Computed values

Cu2LuLaO2Se2 in P4mm, No. 99, +1% isotropic strain within the (100) plane / r2SCAN+D4 / energy difference ΔE with respect to the unstrained lattice 1.792 meV per atom / avg. in-plane stress (+ = tension) 1.693 GPa
ordered Cd0.5Hg0.25Zn0.25S in R3m, No. 160, +3% [1-100] uniaxial strain, lateral dimensions fixed / r2SCAN meta-GGA / energy difference ΔE with respect to the unstrained lattice 5.969 meV per atom / applied uniaxial stress (σ > 0 for tension) 2.607 GPa
CoAs2 in P21/c, +0.5% uniaxial strain along [010] / r2SCAN meta-GGA / energy difference ΔE with respect to the unstrained lattice 0.381 meV per atom / applied uniaxial stress (σ > 0 for tension) 1.600 GPa
B3N2P in I-4m2, +4.5% uniaxial strain along [100] / PET-OMat-S (machine-learned potential) / energy difference ΔE with respect to the unstrained lattice 21.65 meV per atom / applied uniaxial stress (σ > 0 for tension) 19.30 GPa
germanium disulfide in I-42d, No. 122, -1.5% isotropic strain within the (001) plane / DFT-LDA (remark: doubtful: it relaxed to a cell whose proportions differ from the given one's by over 8%) / energy difference ΔE with respect to the unstrained lattice 0.473 meV per atom / avg. in-plane stress (+ = tension) -0.256 GPa
ordered Ga0.25Al0.75As0.25Sb0.75 in P3m1, No. 156, +1.2% [0001] uniaxial strain / optB88-vdW / energy difference ΔE with respect to the unstrained lattice 1.343 meV per atom / applied uniaxial stress (σ > 0 for tension) 1.212 GPa
mercury(II) molybdate in C2/c, No. 15, +2.4% [100] uniaxial strain / WC / energy difference ΔE with respect to the unstrained lattice 3.134 meV per atom / applied uniaxial stress (σ > 0 for tension) 3.189 GPa
tungsten diarsenide in C2/m, No. 12, +2.4% biaxial strain in (010), no Poisson relaxation / PET-OMat-S (machine-learned potential) / energy difference ΔE with respect to the unstrained lattice 20.47 meV per atom / avg. in-plane stress (+ = tension) 7.362 GPa
ordered Al0.5Ga0.5Sb0.25As0.75 in Pmm2, No. 25, +1.5% isotropic strain within the (001) plane / r2SCAN meta-GGA / energy difference ΔE with respect to the unstrained lattice 3.707 meV per atom / avg. in-plane stress (+ = tension) 1.597 GPa
Zr3S2Se4 in R3, No. 146, -1% [0001] uniaxial strain / rVV10 / energy difference ΔE with respect to the unstrained lattice 0.335 meV per atom / applied uniaxial stress (σ > 0 for tension) -0.436 GPa
beta-yttrium disilicate in C2/m, No. 12, +1.5% isotropic strain within the (100) plane / DFT (PBEsol) / energy difference ΔE with respect to the unstrained lattice 3.413 meV per atom / avg. in-plane stress (+ = tension) 2.820 GPa
ordered In0.5Ga0.5S in R3m, No. 160, -1% [0001] uniaxial strain / DFT-LDA / energy difference ΔE with respect to the unstrained lattice 0.274 meV per atom / applied uniaxial stress (σ > 0 for tension) -0.406 GPa
MgSe in R3m, +1.6% uniaxial strain along [1-100] / r2SCAN meta-GGA / energy difference ΔE with respect to the unstrained lattice 1.026 meV per atom / applied uniaxial stress (σ > 0 for tension) 0.807 GPa
YBaSe2F in P4/mmm, No. 123, -2% isotropic strain within the (001) plane / BEEF-vdW / energy difference ΔE with respect to the unstrained lattice 10.33 meV per atom / avg. in-plane stress (+ = tension) -3.006 GPa
AuCs4HCl2 in P2/m, No. 10, +0.5% [010] uniaxial strain / PET-MAD-S 1.6 (machine-learned potential) / energy difference ΔE with respect to the unstrained lattice 0.042 meV per atom / applied uniaxial stress (σ > 0 for tension) 0.064 GPa
RbCl2F in P4/mmm, No. 123, +1% [100] uniaxial strain / r2SCAN meta-GGA / energy difference ΔE with respect to the unstrained lattice 0.208 meV per atom / applied uniaxial stress (σ > 0 for tension) 0.247 GPa
Si3GeSn2 in I-4m2, No. 119, +3% isotropic strain within the (001) plane / PET-OMat-S (machine-learned potential) / energy difference ΔE with respect to the unstrained lattice 13.84 meV per atom / avg. in-plane stress (+ = tension) 2.736 GPa
1T-PtS2 in P-3m1, +1.12% shear strain between [1-100] and [0001] / DFT-LDA (remark: doubtful: it relaxed to a cell whose proportions differ from the given one's by over 8%) / energy difference ΔE with respect to the unstrained lattice 0.345 meV per atom / tangential stress 0.600 GPa
Ni2Sc2Ge in Immm, No. 71, +2% isotropic strain within the (010) plane / PET-OMAD-S (machine-learned potential) / energy difference ΔE with respect to the unstrained lattice 7.422 meV per atom / avg. in-plane stress (+ = tension) 3.822 GPa
M-type lutetium tantalate in C2/c, No. 15, -1.5% [001] uniaxial strain / PET-MAD-S 1.6 (machine-learned potential) / energy difference ΔE with respect to the unstrained lattice 2.416 meV per atom / applied uniaxial stress (σ > 0 for tension) -4.310 GPa
α-sodium cobalt oxide, +2% biaxial strain in (0001), no Poisson relaxation / AM05+U / energy difference ΔE with respect to the unstrained lattice 8.778 meV per atom / avg. in-plane stress (+ = tension) 7.674 GPa
Pb3Sn2S4Se in R3m, -0.8% biaxial strain in the (0001) plane / PET-OMAD-S (machine-learned potential) / energy difference ΔE with respect to the unstrained lattice 0.539 meV per atom / avg. in-plane stress (+ = tension) -0.424 GPa
wurtzite indium phosphide, +3% [11-20]/[0001] shear strain / Vashishta (force field) / energy difference ΔE with respect to the unstrained lattice 2.046 meV per atom / tangential stress 0.810 GPa
anti-ReO3 copper nitride, +3% [111] uniaxial strain, lateral dimensions fixed / r2SCAN+rVV10 / energy difference ΔE with respect to the unstrained lattice 5.790 meV per atom / applied uniaxial stress (σ > 0 for tension) 4.500 GPa